Computed values

[r²SCAN] HfMnNi2 in Fm-3m: volume = 14.1 Å³ per atom
[r2SCAN+U] Mn2WF7 in C2/m: volume = 15.7 Å³ per atom
[r2SCAN+rVV10] Lu2CSe in P6_3/mmc: volume = 18.4 Å³ per atom
[r²SCAN] TlCuF6 in P-1: volume = 12.7 Å³ per atom
[r2SCAN0] TlMgScF6 in F-43m: volume = 14.6 Å³ per atom
[r²SCAN] Ba4PbBi3O12 in P2/m: volume = 16.4 Å³ per atom
[r2SCAN+U] NaCrO2 in R3m: volume = 10.3 Å³ per atom
[r2SCAN+U] Ba2Fe5O10 in P1: volume = 14.3 Å³ per atom